Formula; Symmetry; Functional; Remark; Enthalpy of mixing ΔH_mix from the R3m end members K2Ba3Sr3 and K2Ba3Ca3 [meV atom⁻¹]
rhombohedral ordered KBa1.5Sr0.5Ca; R3m; DFT-LDA; doubtful: it includes the strain energy of another functional's geometry; -4.153